First-principles data

| compound | space group | system | method | remark | result |
|---|---|---|---|---|---|
| MgZn6Te7 (magnesium zinc telluride) | R3m, No. 160 | Al_Zn center (site 5 of 6), 1-in-18 replacement | HSE06 | - | computed widest band gap in the vicinity of the Fermi level 1.901 eV; computed ε(lowest unoccupied) − ε(highest occupied) 0.000 eV |
| In5GaAs3Sb3 | P3m1, No. 156 | - | r²SCAN | - | cell length a 4.432 Å; cell length c 21.77 Å |
| intermetallic La2AuAl7 | P4mm, No. 99 | neutral V_La center (next to 16 Al), supercell size: 40 atoms, reference: pure elements | optB88-vdW | doubtful: it includes the strain energy of another functional's geometry | E_f 3.27 eV |
| MAX-phase Nb2GaC | - | - | r²SCAN | - | DOS within ~0.4 eV of E_F 0.397 states/eV per atom |
| Pt4Zn2CdAl | Amm2 | - | HSE06 | - | computed band gap 0.00 eV |
| KAg2SbSe4 | I-42m, No. 121 | neutral V_Se center, supercell size: 32 atoms, reference: pure elements | PET-OMAD-S (machine-learned potential) | - | E_f 0.44 eV |
| ordered Mg0.25Hg0.25Zn0.5Te | #82 | B on the Zn site (site 1 of 2), 1/8 substitution | PBEsol | - | computed widest band gap in the vicinity of the Fermi level 0.559 eV; computed ε(lowest unoccupied) − ε(highest occupied) 0.000 eV |
| VRuNiGa | I-4m2 | (100) surface, 3.8 Å film | HSE06 | - | computed band gap 0.00 eV |